| Crystal | Space group | System | Theory | Formation energy E_f [eV] |
|---|---|---|---|---|
| hafnium zirconium selenide (Hf2ZrSe6) | P-3m1 | Hf_Zr^{×}, 36-atom cell, from the pure elements | PBE+D3(BJ) | 0.0 |